Computed values

Within DD-PBE0 on HSE06 geometries, C on O's site next to F on O's site in monoclinic ZrO2 [P21/c] (charge 0, spin 1/2, on the O site with 4 Zr at a mean 2.21 Å and the O site with 3 Zr at a mean 2.09 Å, about C1 symmetry, nucleus: Zr with 5 O at 2.09 to 2.17 Å, 1 F at 2.22 Å and 1 C at 2.24 Å, 2.24 Å from the atom with the most spin) (remark: this charge is never the stable one) is found to have a ⁹¹Zr quadrupole coupling constant C_Q of -38.9 MHz and a N↑ − N↓ in the atom's Voronoi cell of 0.065 electrons.